crystal; case; theory; shortest distance from the molecule's Cl to the surface's Ti [Å]; shortest distance from the molecule's Hf to the surface's N [Å]; height of the precursor's Hf above the undisturbed layer's top heavy atom [Å]; net Bader charge of the adsorbed molecule [e]
clean TiN(100); "HfCl4 adsorbed on a full inhibitor layer of bis(dimethylamino)dimethylsilane (bound by SiMe2(NMe2)2 → SiC4H12N* + C2H6N*; 1.1 per nm²), less one molecule per cell,, lateral cell area: 1.78 nm²"; r2SCAN+rVV10; 2.62; 2.01; -0.8; -0.65